{"formula": "Zn4CdMgO6", "sg": "No. 25", "case": "copper-for-zinc substitution (Cu_Zn) (site 2 of 2), 1 in 8", "xc": "PBEsol", "substitutional energy [eV]": 2.48}
{"formula": "GeBi2Sb2Te7", "sg": "No. 156", "case": "bromine-for-tellurium substitution (Br_Te) (site 5 of 7), 1 in 21", "xc": "LDA", "remark": "doubtful: it includes the strain energy of another functional's geometry", "substitutional energy [eV]": -0.38}
{"formula": "GaAlN2", "sg": "P3m1", "case": "C substituting for N (site 6 of 6), 1 in 24", "xc": "LDA", "remark": "doubtful: it includes the strain energy of another functional's geometry", "substitutional energy [eV]": 4.49}
{"formula": "NbWSSe3", "sg": "P3m1", "case": "I substituting for Se (site 1 of 3), 1 in 12", "xc": "PET-OMAD-S (machine-learned potential)", "remark": "doubtful: it includes the strain energy of another functional's geometry", "substitutional energy [eV]": 0.27}
{"formula": "HfSiC2", "sg": "No. 160", "case": "gallium-for-silicon substitution (Ga_Si), 1 in 7", "xc": "MACE-MPA-0 (machine-learned potential)", "substitutional energy [eV]": 0.62}
{"formula": "Ga3InO6", "sg": "No. 8", "case": "phosphorus-for-oxygen substitution (P_O) (site 6 of 6), 1 in 18", "xc": "r2SCAN", "substitutional energy [eV]": 5.29}
{"formula": "MoTi2Si6", "sg": "No. 21", "case": "niobium-for-molybdenum substitution (Nb_Mo), 1 in 4", "xc": "PBE", "substitutional energy [eV]": -0.20}
{"formula": "In2PSb", "sg": "No. 156", "case": "germanium-for-antimony substitution (Ge_Sb), under +0.5% of biaxial strain in the (0001) plane, 1 in 9", "xc": "PET-OMat-S (machine-learned potential)", "substitutional energy [eV]": 0.40}
{"formula": "AlIn2P2As", "sg": "No. 156", "case": "silicon-for-arsenic substitution (Si_As), 1 in 4", "xc": "MS2", "remark": "doubtful: it includes the strain energy of another functional's geometry", "substitutional energy [eV]": 1.65}
{"formula": "zinc-blende AlP", "sg": "F-43m", "case": "Te substituting for P, 1 in 16", "xc": "PBE+D3", "remark": "doubtful: it includes the strain energy of another functional's geometry", "substitutional energy [eV]": 1.42}
{"formula": "Al4AgCo", "sg": "No. 166", "case": "gallium-for-cobalt substitution (Ga_Co), 1 in 4", "xc": "r2SCAN", "remark": "doubtful", "substitutional energy [eV]": 0.41}
{"formula": "Ga4P3As", "sg": "No. 38", "case": "zinc-for-gallium substitution (Zn_Ga) (next to 2 As and 2 P), 1 in 16", "xc": "PBEsol", "substitutional energy [eV]": 0.80}
{"formula": "GeSi5", "sg": "No. 2", "case": "arsenic-for-germanium substitution (As_Ge), 1 in 4", "xc": "optB88-vdW", "substitutional energy [eV]": 0.54}
{"formula": "In4GaAs5", "sg": "R3m", "case": "P substituting for As (site 3 of 5), 1 in 20", "xc": "revTPSS", "remark": "doubtful: it includes the strain energy of another functional's geometry", "substitutional energy [eV]": 0.16}
{"formula": "Zn6S5Se", "sg": "No. 156", "case": "aluminum-for-zinc substitution (Al_Zn) (site 2 of 6), 1 in 18", "xc": "PBE", "substitutional energy [eV]": 0.93}
{"formula": "Zr2Hf2N3", "sg": "No. 160", "case": "oxygen-for-nitrogen substitution (O_N) (next to 3 Hf and 3 Zr), under -0.8% of biaxial strain in the (0001) plane (on the ordered crystal's own axes), 1 in 12", "xc": "MACE-MPA-0 (machine-learned potential)", "substitutional energy [eV]": -1.54}